Cu3Co4Ru (#47) by GGA-PBEsol -> magnetic moment per atom 0.95 Bohr magnetons per atom
Ga4CoSc5 (#123), (110) facet, thickness t = 9.1 Å by HSE -> magnetic moment per atom 0.02 Bohr magnetons per atom
VTiS3 (#11), (100) facet, thickness t = 11.4 Å by BEEF-vdW -> magnetic moment per atom 0.22 Bohr magnetons per atom
AlPt2Mn (#123), (110) facet, thickness t = 12.1 Å by HSE (remark: not the ground state) -> magnetic moment per atom 1.14 Bohr magnetons per atom
Mn2NbS6 (#12), free-standing 2D crystal, 1 layer thick by HSE06+D3(BJ) (remark: doubtful: the cells may be in different spin or electronic states, so their differences needn't come from the stated change) -> magnetic moment per atom 0.71 Bohr magnetons per atom
Fe2IrRh6 (C2/m), (001) surface, 19.3 Å film by DFT-LDA -> magnetic moment per atom 0.65 Bohr magnetons per atom
Np2NSb (#166), (11-20) facet, thickness t = 10.0 Å by GGA-PBEsol -> magnetic moment per atom 1.96 Bohr magnetons per atom
RhNi4Cu4 (I4/mmm) by HSE (remark: doubtful: the run may have ended in a false, metastable or unconverged electronic or spin state) -> magnetic moment per atom 0.40 Bohr magnetons per atom
Al4CoIr5 (#123), (110) facet, thickness t = 4.2 Å by GGA-PBEsol -> magnetic moment per atom 0.23 Bohr magnetons per atom
Ir2YO6 (#162), (11-20) facet, thickness t = 10.4 Å by GGA-PBEsol (remark: not the ground state; doubtful: the cells may differ in a second way, such as a distortion that only some of them made, so their differences needn't come from the stated change) -> magnetic moment per atom 0.00 Bohr magnetons per atom
SnMn2F6 (#162) by DFT-LDA -> magnetic moment per atom 1.11 Bohr magnetons per atom
FeMnSc2CGe2 (#8) by DFT-LDA -> magnetic moment per atom 0.11 Bohr magnetons per atom
Ni3Pt4CoFe (#8) by GGA-PBEsol -> magnetic moment per atom 0.89 Bohr magnetons per atom
Co3Ru2 (#71) by HISS -> magnetic moment per atom 1.32 Bohr magnetons per atom
Li3CeBi2 (C2/m) by TM -> magnetic moment per atom 0.17 Bohr magnetons per atom
Co2BaF6 (#162), (11-20) facet, thickness t = 5.3 Å by r2SCAN+rVV10 -> magnetic moment per atom 0.67 Bohr magnetons per atom